First-principles data

formula, case, theory, remark, result
"SiMe3F adsorbed on bare Ge(100), with buckled dimers (p(2×2))", "undissociated, 0.78 molecules/nm²", HSE06-D3//r2SCAN+rVV10, the same calculation in r2SCAN+rVV10 missed its lab check, "energy of adsorption, negative when adsorption is favorable -0.66 eV"
NMe3 adsorbed on bare Mo(110), "coverage 0.89 per nm², intact", rev-vdW-DF2, the same calculation in r2SCAN+rVV10 missed its lab check, "energy of adsorption, negative when adsorption is favorable -1.18 eV"
CF2 on the bare iridium (111) surface, "undissociated, 0.98 molecules/nm²", r2SCAN+rVV10, this method missed its lab check, "energy of adsorption, negative when adsorption is favorable -2.96 eV"
"tricarbonyl(1,3-cyclohexadiene)ruthenium adsorbed on Si(100)-(2×1), with one Cl on each dimer atom", "undissociated, 0.85 molecules/nm²", RPBE-D3//r2SCAN+rVV10, not checked against measurements, "energy of adsorption, negative when adsorption is favorable -0.43 eV"
cymene adsorbed on Ru(10-11), cymene: p-cymene, r2SCAN+rVV10//rev-vdW-DF2, the same calculation in rev-vdW-DF2 missed its lab check, "Ead (negative = bound) -3.46 eV; E_f (vs. CH4(g), H2(g)) 6.39 eV"
NH3 adsorbed on an α-cristobalite SiO2(101) slab carrying 4.9 Si-CH3 per nm², "undissociated, 0.61 molecules/nm²", RPA+rSE@PBEsol//r2SCAN+rVV10, not checked against measurements, "energy of adsorption, negative when adsorption is favorable -0.26 eV"
HI adsorbed on the clean anatase TiO2(101) surface, "undissociated, 0.86 molecules/nm²", ωB97M-V//r2SCAN+rVV10, "not checked against measurements; at best metastable, as a reacted form is lower in r2SCAN+rVV10", "energy of adsorption, negative when adsorption is favorable -0.47 eV"
"atomic Cl adsorbed on aminated monoclinic HfO2(001), with 3.8 bridging NH2 and 3.8 bridging OH per nm²", coverage 0.95 per nm², ωB97M-V//r2SCAN+rVV10, "not checked against measurements; the surface is metastable, as it has a lower form", "energy of adsorption, negative when adsorption is favorable -1.15 eV; E_ads (vs. ½ Cl2) 0.10 eV"
SiMe2(NMe2)2 adsorbed on bare amorphous InGaZnO4, "undissociated, 0.86 molecules/nm²", r2SCAN+rVV10, "not checked against measurements; one small patch, and a learned potential made the glass", "energy of adsorption, negative when adsorption is favorable -2.17 eV"
CO2 adsorbed on Rh(111) precovered with 9.9 O per nm², 1.01 nm² cell, rev-vdW-DF2, this method missed its lab check on clean surfaces; the search may have missed a lower arrangement of the layer, Ead (negative = bound) -0.21 eV; weakening of adsorption relative to the clean surface (positive if weaker) -0.04 eV
"(3-aminopropyl)triethoxysilane adsorbed on Si0.5Ge0.5(100)-(2×1), with one H on each dimer atom", "coverage 0.41 per nm², intact", r2SCAN+rVV10, not checked against measurements; one random arrangement of the alloy, "energy of adsorption, negative when adsorption is favorable -0.68 eV"
Ta(CH3)3Cl2 adsorbed on Al-terminated Al3Ta(110), -, RPBE//rev-vdW-DF2, "the same calculation in rev-vdW-DF2 missed its lab check; an adsorbed state has a lower form, perhaps behind a barrier", "Ead (negative = bound) 0.19 eV; formation energy relative to Ta(s), CH4(g), HCl(g) and H2(g) 1.25 eV"
"pyridine adsorbed on hydroxylated bixbyite In2O3(111), with 3.4 bridging OH per nm²", "coverage 0.56 per nm², intact", rev-vdW-DF2//r2SCAN+rVV10, not checked against measurements, "energy of adsorption, negative when adsorption is favorable -0.93 eV"
N2 adsorbed on β-Si3N4(0001) carrying 6.0 F atoms and 6.0 NH groups per square nanometre, "undissociated, 0.67 molecules/nm²", r2SCAN+rVV10, not checked against measurements, "energy of adsorption, negative when adsorption is favorable -0.16 eV"
"atomic F adsorbed on Co(0001), with a full layer of H in fcc hollows", coverage 1.19 per nm², r2SCAN+rVV10, "not checked against measurements; at best metastable, as a reacted form is lower in r2SCAN+rVV10", "energy of adsorption, negative when adsorption is favorable -3.33 eV; E_ads (vs. ½ F2) -2.46 eV"
"atomic Br adsorbed on bare CoSi2(111), ending in a Si-Co-Si trilayer", coverage 0.91 per nm², RPBE, not checked against measurements, "energy of adsorption, negative when adsorption is favorable -2.43 eV; E_ads (vs. ½ Br2) -1.31 eV"
CH2NH on Al-terminated gamma-TiAl(110), -, r2SCAN+rVV10//rev-vdW-DF2, the same calculation in rev-vdW-DF2 missed its lab check; the slab's lower magnetic state isn't used, Ead (negative = bound) -1.77 eV; E_f [CH4(g)/NH3(g)/H2(g) reference] 0.92 eV
"AlMe2(OiPr) adsorbed on fluorinated monoclinic ZrO2(-111), with 18.0 F per nm²", "undissociated, 0.75 molecules/nm²", RPBE-D3//r2SCAN+rVV10, "not checked against measurements; counts from the monomer, though the vapour can be largely dimers; the surface is metastable, as it has a lower form; a bond of the surface opens", "energy of adsorption, negative when adsorption is favorable -1.59 eV"
Al(N(CH3)2)F2 adsorbed on Al/Rh-terminated RhAl(110), -, rev-vdW-DF2, this method missed its lab check, "Ead (negative = bound) -2.42 eV; formation energy E_f with respect to solid aluminum and gaseous CH4, NH3, HF and H2 -3.41 eV"
SiBr3N(CH3)2 adsorbate on the silicon-terminated (112) face of tetragonal-phase MoSi2, -, optB88-vdW//rev-vdW-DF2, the same calculation in rev-vdW-DF2 missed its lab check, "Ead (negative = bound) -1.11 eV; formation energy referenced to gas-phase CH4, NH3, SiH4, HBr and H2 -2.19 eV"
InEt3 adsorbed on bare wurtzite ZnO(10-10), "coverage 0.75 per nm², intact", rev-vdW-DF2//r2SCAN+rVV10, "not checked against measurements; partly dissociated, with a bond stretched by over 18%; at best metastable, as a reacted form is lower in r2SCAN+rVV10", "energy of adsorption, negative when adsorption is favorable -1.90 eV"
"(benzene)(1,3-cyclohexadiene)ruthenium adsorbed on amorphous Al2O3 with 7.2 OH per nm²", "coverage 0.90 per nm², intact", rev-vdW-DF2//r2SCAN+rVV10, "not checked against measurements; one small patch, and a learned potential made the glass; the surface is metastable, as it has a lower form", "energy of adsorption, negative when adsorption is favorable -0.84 eV"
"hexafluoroacetylacetone (enol) adsorbed on θ-TaN(0001), with a full layer of NH in the places of the next N", "undissociated, 1.12 molecules/nm²", vdW-DF2, not checked against measurements; an idealized termination, "energy of adsorption, negative when adsorption is favorable -0.77 eV"